Calculated properties

Cu₃ZrSi₂ (P4/nmm, No. 129) / r2SCAN / resistivity at 300 K of a square wire 8 nm wide in r2SCAN 27.9 μΩ cm
La2Ni2I (Ama2) / r2SCAN / resistivity at 300 K of a square wire 8 nm wide in r2SCAN 114.5 μΩ cm
PtTeSe (P3̄m1, No. 164) / r2SCAN / resistivity at 300 K of a square wire 8 nm wide in r2SCAN 166.7 μΩ cm
Ag₅CaP (P4/nmm, No. 129) / r2SCAN / resistivity at 300 K of a square wire 8 nm wide in r2SCAN 27.2 μΩ cm